Simulation summary

## V3WTa2C6 (C2/m), neutral antisite tantalum on the vanadium sublattice (Ta_V) (site 2 of 2), 24-atom cell
rev-vdW-DF2 results
density of states within about 0.4 eV of the Fermi level: 0.428 states/eV per atom

## AlZn3Mg2 (R-3m)
r2SCAN results
density of states within about 0.4 eV of the Fermi level: 0.307 states/eV per atom

## WHfSi (Pnma), bismuth substituting for silicon (Bi_Si), 1 in 8
SOGGA results
density of states within about 0.4 eV of the Fermi level: 0.463 states/eV per atom

## Al3Rh (P63/mmc), silicon substituting for aluminum (Si_Al) (3-fold site), 1 in 24
SG4 results
density of states within about 0.4 eV of the Fermi level: 0.260 states/eV per atom

## Al2Pd (Fm-3m), lead substituting for aluminum (Pb_Al), 12.5% Pb
r2SCAN-L results
remark: doubtful
density of states within about 0.4 eV of the Fermi level: 0.393 states/eV per atom

## SrAg4Zn (P-6m2)
PBEsol results
density of states within about 0.4 eV of the Fermi level: 0.403 states/eV per atom

## V2Ta2Si4AsP3 (I4mm)
r2SCAN+SOC results
density of states within about 0.4 eV of the Fermi level: 0.231 states/eV per atom

## ordered Sn0.3125Ge0.375Si0.3125 (P3m1), neutral tin vacancy (V_Sn) (next to 3 Ge and 1 Si), 64-atom cell
PBEsol results
density of states within about 0.4 eV of the Fermi level: 0.184 states/eV per atom

## Al5CuTi4 (P3m1), neutral aluminum vacancy (V_Al) (site 4 of 5), 40-atom cell
r2SCAN results
density of states within about 0.4 eV of the Fermi level: 0.741 states/eV per atom

## Al3Pd5 (Pbam), gallium substituting for aluminum (Ga_Al) (8-fold site), 1 in 12
PBEsol results
density of states within about 0.4 eV of the Fermi level: 0.329 states/eV per atom

## VCr3 (Cmcm), neutral C interstitial, 32-atom cell
MS-B86bl results
density of states within about 0.4 eV of the Fermi level: 0.613 states/eV per atom

## Zn3AuNiPtZr3 (P3), neutral antisite gold on the zinc sublattice (Au_Zn), 27-atom cell
PBEsol results
density of states within about 0.4 eV of the Fermi level: 0.618 states/eV per atom